Calculated properties

Calculations on surface-bound OH on the (111) facet of molybdenum (1.2 nm² cell) with rev-vdW-DF2 (remark: at best metastable in rev-vdW-DF2) yield an integral formation energy per adsorbate at 13.3 nm⁻², H2O(g)/H2(g) references of -1.12 eV. Calculations on N/RhAl(110) adlayer system with atomic N on the mixed Al/Rh termination (1.01 nm² cell) with RPBE//rev-vdW-DF2 (remark: not checked against measurements; the surface itself rearranges) yield an average formation energy per adsorbed species at 5.9 per square nanometre, relative to N2 in the gas phase of 0.71 eV, an average formation energy per adsorbed species at 7.9 per square nanometre, relative to N2 in the gas phase of 0.81 eV, an average formation energy per adsorbed species at 9.9 per square nanometre, relative to N2 in the gas phase of 0.83 eV and an average formation energy per adsorbed species at 11.9 per square nanometre, relative to N2 in the gas phase of 0.91 eV. With rev-vdW-DF2, we obtain for an adlayer of NH on Si-terminated C49-TiSi2(021) (axes a < c < b) (1.36 nm² cell) (remark: not checked against measurements) an integral formation energy per adsorbate at 0.7 nm⁻², NH3(g)/H2(g) references of -0.88 eV, an integral formation energy per adsorbate at 2.2 nm⁻², NH3(g)/H2(g) references of -0.81 eV, an integral formation energy per adsorbate at 3.7 nm⁻², NH3(g)/H2(g) references of -0.75 eV, an integral formation energy per adsorbate at 5.9 nm⁻², NH3(g)/H2(g) references of -0.68 eV and an integral formation energy per adsorbate at 7.4 nm⁻², NH3(g)/H2(g) references of -0.60 eV. Calculations on SiH3 overlayer on CoSi(100) with both Co and Si exposed (1.17 nm² cell) with r²SCAN+rVV10//rev-vdW-DF2 (remark: not checked against measurements; at best metastable in rev-vdW-DF2; the slab's lower magnetic state isn't used) yield an integral formation energy per adsorbate at 7.7 nm⁻², SiH4(g)/H2(g) references of -0.81 eV and an integral formation energy per adsorbate at 10.2 nm⁻², SiH4(g)/H2(g) references of -0.19 eV. Calculations on an adlayer of SiH on Rh(211) (1.07 nm² cell) with RPBE//rev-vdW-DF2 yield an integral formation energy per adsorbate at 15.0 nm⁻², SiH4(g)/H2(g) references of -0.95 eV. Calculations on layer of Ta adatoms on the Si-terminated (10-12) surface of TaSi2 (1.53 nm² cell) with RPBE//rev-vdW-DF2 (remark: not checked against measurements; the surface itself rearranges; lies above a mixture of thinner and denser layers in rev-vdW-DF2; may be far too high, as forms that rebuild the surface were set aside) yield an adlayer formation energy per adsorbate at 5.9/nm², with bulk Ta as the reference state of 0.33 eV, an adlayer formation energy per adsorbate at 9.8/nm², with bulk Ta as the reference state of 0.53 eV and an adlayer formation energy per adsorbate at 15.7/nm², with bulk Ta as the reference state of 0.33 eV. Calculations on an adlayer of atomic O on Si-terminated PtSi(011) (axes b < a < c) (1.58 nm² cell) with RPBE//rev-vdW-DF2 (remark: not checked against measurements; the surface itself rearranges) yield an average formation energy per adsorbed species at 5.1 per square nanometre, relative to O2 in the gas phase of -2.67 eV. With optB88-vdW//rev-vdW-DF2, we obtain for CHC adsorbed on IrSi(011) with Si termination (axes b < a < c) (1.57 nm² cell) (remark: not checked against measurements; lies above a mixture of thinner and denser layers in rev-vdW-DF2) an integral formation energy per adsorbate at 8.9 nm⁻², CH4(g)/H2(g) references of 3.69 eV. With RPBE//rev-vdW-DF2, we obtain for surface-bound BH on the (0001) facet of ruthenium (1.02 nm² cell) an integral formation energy per adsorbate at 21.6 nm⁻², BH3(g)/H2(g) references of -1.15 eV and an integral formation energy per adsorbate at 23.6 nm⁻², BH3(g)/H2(g) references of -1.06 eV. With RPBE//rev-vdW-DF2, we obtain for SiH(ads) on tetragonal MoSi2(112), Si termination (1.24 nm² cell) (remark: not checked against measurements) an integral formation energy per adsorbate at 0.8 nm⁻², SiH4(g)/H2(g) references of -0.02 eV, an integral formation energy per adsorbate at 7.3 nm⁻², SiH4(g)/H2(g) references of 0.02 eV and an integral formation energy per adsorbate at 9.7 nm⁻², SiH4(g)/H2(g) references of 0.11 eV. With r²SCAN+rVV10//rev-vdW-DF2, we obtain for C2H5 adlayer on Al-terminated Al3Ti(110) (1.4 nm² cell) (remark: not checked against measurements; the surface itself rearranges; at best metastable in rev-vdW-DF2; may be far too high, as forms that rebuild the surface were set aside) an integral formation energy per adsorbate at 7.1 nm⁻², CH4(g)/H2(g) references of 1.54 eV and an integral formation energy per adsorbate at 10.0 nm⁻², CH4(g)/H2(g) references of 2.23 eV. Calculations on an adlayer of atomic H on Al/Sc-terminated Al3Sc(111) (1.16 nm² cell) with r²SCAN+rVV10//rev-vdW-DF2 (remark: not checked against measurements) yield an average formation energy per adsorbed species at 23.2 per square nanometre, relative to H2 in the gas phase of -0.03 eV.